Q: What does DFT (r2SCAN) give for orthorhombic La-Mg-In compound La$_5$MgIn$_6$ in Immm, orthorhombic?
A: The reflectance at a wavelength of 450 nm is 57 %, the reflectance at a wavelength of 550 nm is 63 %, the reflectance at a wavelength of 633 nm is 61 % and the reflectance at a wavelength of 650 nm is 60 %.